| Compound | Space group | Case | Method | V/N [Å³ per atom] |
|---|---|---|---|---|
| Si4GeSn3 | R3m | -1.6% biaxial strain in the (0001) plane | GGA-PBEsol | 24.7 |
| tetragonal Ba₂BiTaO₆ | P4/mmm, tetragonal | at 16 GPa | CHGNet 0.3.0 (machine-learned potential) | 14.7 |